Simulation summary

When orthorhombic Al3ZnIr4 (#47) is calculated with DFT-r2SCAN, the net moment is 0.0 μB per atom.